DFT results

Calculations on Nb$_{\mathrm{Si}}$ in zinc-blende Si$_{0.5}$Ge$_{0.5}$ (an ordered alloy, charge 0, spin 1/2, about D2d symmetry, nucleus: Nb with 4 Ge at 2.54 Å, part of the defect and with the most spin) with PBEsol on HSE06 geometries (remark: transition-metal guests' couplings missed their lab check; the orbital term is left out, and may be large) yield an anisotropic hyperfine constant b of ⁹³Nb (A∥ = a + 2b) of -58.2 MHz.
Calculations on Nb$_{\mathrm{Zr}}$–V$_{\mathrm{O}}$ in baddeleyite (zirconium dioxide) (charge -2, spin 1/2, on the O site with 4 Zr at a mean 2.21 Å, about C1 symmetry, nucleus: Nb with 6 O at 2.07 to 2.36 Å, part of the defect and with the most spin) with r2SCAN on HSE06 geometries (remark: transition-metal guests' couplings missed their lab check; the orbital term is left out, and may be large; in a test radical the isotropic part was over 25% off the all-electron value) yield an anisotropic hyperfine constant b of ⁹³Nb (A∥ = a + 2b) of -55.2 MHz.
With HSE06, we obtain for Nb on Hf's site next to Sn on Hf's site in monoclinic HfO2 (space group P21/c) (charge 0, spin 1/2, about C1 symmetry, nucleus: Nb with 7 O at 1.98 to 2.27 Å, part of the defect and with the most spin) (remark: transition-metal guests' couplings missed their lab check; the orbital term is left out, and may be large) an anisotropic hyperfine constant b of ⁹³Nb (A∥ = a + 2b) of 110 MHz.